formula & symmetry & case & theory & remark & result \\
\hline
Mo$_2$VTa$_3$Si$_{12}$ & C222 & - & Meep, on r²SCAN & - & wire-grid extinction ratio at 365 nm 60.6 dB; wire-grid transmittance at 365 nm 58 % \\
Y4Rh7As6 & Im-3m & - & Meep, on r²SCAN & - & wire-grid extinction ratio at 365 nm 26.5 dB; wire-grid transmittance at 365 nm 65 % \\
Os$_2$ReZr$_6$ & Cmcm & gap: HSE06, wavelength: 365, period: 100, width: 30, height: 150 & Meep, on r²SCAN & - & wire-grid extinction ratio at 365 nm 39.9 dB; wire-grid transmittance at 365 nm 64 % \\
YGeSi & Cmcm & - & Meep, on r²SCAN & - & wire-grid extinction ratio at 365 nm 27.7 dB; wire-grid transmittance at 365 nm 65 % \\
ReW$_5$C$_6$ & P$\bar{6}$2m & - & Meep, on r²SCAN & - & wire-grid extinction ratio at 365 nm 57.4 dB; wire-grid transmittance at 365 nm 56 % \\
Co4RuBe20Al4Si & R3m & gap: own, wavelength: 365, period: 100, width: 30, height: 150 & Meep, on r²SCAN with the gap of VASP's r²SCAN & - & wire-grid extinction ratio at 365 nm 53.2 dB; wire-grid transmittance at 365 nm 59 % \\
Zn$_2$Ir$_3$OsTa$_2$ & P4$_2$/nnm & - & Meep, on r²SCAN & - & wire-grid extinction ratio at 365 nm 45.2 dB; wire-grid transmittance at 365 nm 61 % \\
W$_3$Ta$_2$Si$_{10}$ & I4/mmm & - & Meep, on r²SCAN & - & wire-grid extinction ratio at 365 nm 57.0 dB \\
marcasite-type ruthenium ditelluride & Pnnm & gap: HSE06, wavelength: 365, period: 100, width: 30, height: 150 & an index that was given by hand & with an index that was given by hand & wire-grid extinction ratio at 365 nm 61.6 dB; wire-grid transmittance at 365 nm 58 %; film's refractive index n at 365 nm 3.97; film's extinction coefficient k at 365 nm 2.40 \\
AlRuSc$_2$ & P4/mmm & gap: HSE06, wavelength: 365, period: 100, width: 30, height: 150 & Meep, on r²SCAN & - & wire-grid extinction ratio at 365 nm 32.2 dB; wire-grid transmittance at 365 nm 65 % \\
Al$_4$Ga$_4$OsRu$_3$ & P3$_2$12 & - & Meep, on r²SCAN with the gap of HSE06 & - & wire-grid extinction ratio at 365 nm 52.6 dB; wire-grid transmittance at 365 nm 57 % \\
ordered In$_{0.5}$GaAl$_{0.5}$BiSb & R3m & gap: HSE06, wavelength: 365, period: 100, width: 27, height: 150 & Meep, on r²SCAN & - & wire-grid extinction ratio at 365 nm 55.9 dB; wire-grid transmittance at 365 nm 65 % \\
ordered Ga$_{0.5}$Al$_{0.5}$Bi & I$\bar{4}$2d & gap: HSE06, wavelength: 365, period: 100, width: 30, height: 150 & Meep, on r²SCAN & - & wire-grid extinction ratio at 365 nm 59.5 dB; wire-grid transmittance at 365 nm 57 % \\
Al$_5$Mn$_4$Si$_3$ & P4mm & - & Meep, on r²SCAN+rVV10 & - & wire-grid extinction ratio at 365 nm 56.9 dB; wire-grid transmittance at 365 nm 57 % \\
IrTeSe & Pnma & - & Meep, on r²SCAN+rVV10 with the gap of HSE06 & - & wire-grid extinction ratio at 365 nm 53.8 dB; wire-grid transmittance at 365 nm 59 % \\
Al$_2$Mn$_3$Si$_4$ & I4/mmm & - & Meep, on r²SCAN+rVV10 & - & wire-grid extinction ratio at 365 nm 45.5 dB; wire-grid transmittance at 365 nm 53 % \\